First-principles data

BaSi₆N₈ (Imm2, orthorhombic) (start: r²SCAN, carriers: electrons) was studied in G0W0@r2SCAN, where its electron mass by G0W0, in the lightest direction equals 1.03 mₑ, its electron mass by G0W0, in the heaviest direction equals 1.86 mₑ, its assured density-of-states mass of the electrons by G0W0 equals 1.93 mₑ, its complexity factor of the electrons by G0W0 equals 1.8 and its assured complexity factor of the electrons by G0W0 equals 1.8.
MgSiAsP (I2₁2₁2₁, orthorhombic) (start: r²SCAN, carriers: electrons) was studied in G0W0@r2SCAN, where its electron mass by G0W0, in the lightest direction equals 0.35 mₑ, its electron mass by G0W0, in the heaviest direction equals 0.40 mₑ, its assured density-of-states mass of the electrons by G0W0 equals 0.36 mₑ, its complexity factor of the electrons by G0W0 equals 1 and its assured complexity factor of the electrons by G0W0 equals 1.
Within G0W0@r2SCAN, Lu₂Te₃ (Fddd, orthorhombic) (start: r²SCAN, carriers: electrons) is found to have an electron mass by G0W0, in the lightest direction of 0.31 mₑ, an electron mass by G0W0, in the heaviest direction of 0.33 mₑ, an assured density-of-states mass of the electrons by G0W0 of 0.45 mₑ, a complexity factor of the electrons by G0W0 of 4.6 and an assured complexity factor of the electrons by G0W0 of 1.8.
InGa3O6 (Cm) (start: r²SCAN, carriers: both) was studied in G0W0@r2SCAN, where its electron mass by G0W0, in the lightest direction equals 0.24 mₑ, its electron mass by G0W0, in the heaviest direction equals 0.27 mₑ, its assured density-of-states mass of the electrons by G0W0 equals 0.25 mₑ, its complexity factor of the electrons by G0W0 equals 1, its assured complexity factor of the electrons by G0W0 equals 1 and its hole mass by G0W0, in the lightest direction equals 0.68 mₑ.
Sr₃Zr₂O₇ (I4/mmm, tetragonal) (start: r²SCAN, carriers: electrons) was studied in G0W0@r2SCAN, where its electron mass by G0W0, in the lightest direction equals 0.36 mₑ, its electron mass by G0W0, in the heaviest direction equals 33.41 mₑ, its assured density-of-states mass of the electrons by G0W0 equals 1.01 mₑ, its complexity factor of the electrons by G0W0 equals 2.6 and its assured complexity factor of the electrons by G0W0 equals 2.6.
AgZn₂GaS₄ (I4̄2m, tetragonal) (start: r²SCAN, carriers: electrons) was studied in G0W0@r2SCAN, where its electron mass by G0W0, in the lightest direction equals 0.19 mₑ, its electron mass by G0W0, in the heaviest direction equals 0.19 mₑ, its density-of-states mass of the electrons by G0W0 equals 0.19 mₑ, its assured density-of-states mass of the electrons by G0W0 equals 0.19 mₑ, its complexity factor of the electrons by G0W0 equals 1 and its assured complexity factor of the electrons by G0W0 equals 1.